DFT results

## Ca4InSnP2 (Amm2, no. 38)
r2SCAN+rVV10 results
mean Bader basin volume (Ca): 15.3 Å³
mean Bader basin volume (In): 41.8 Å³
mean Bader basin volume (Sn): 46.0 Å³
mean Bader basin volume (P): 38.3 Å³